First-principles data

Q: What does r²SCAN give for a neutral Pd-on-In antisite in Ba2Pd3In (R-3m) (24-atom cell, from the pure elements)?
A: The E<sub>f</sub> is -0.4 eV.

Task: estimate the r²SCAN result for a neutral Cu-on-Sc antisite defect in YScCu (P4/nmm) (24-atom cell, from the pure elements).
Answer: E<sub>f</sub> 0.8 eV

Task: estimate the HSE06 result for a neutral Zn-on-In antisite defect (2-fold site) in Rh<sub>2</sub>ZnIn<sub>5</sub> (P4<sub>2</sub>/m) (32-atom cell, from the pure elements) (remark: doubtful: it includes the strain energy of another functional's geometry).
Answer: E<sub>f</sub> 0.0 eV

Q: What does PBEsol give for a neutral Na vacancy in CsNaMg2Sb2 (P4mm) (24-atom cell, from the pure elements)?
A: The E<sub>f</sub> is 1.3 eV.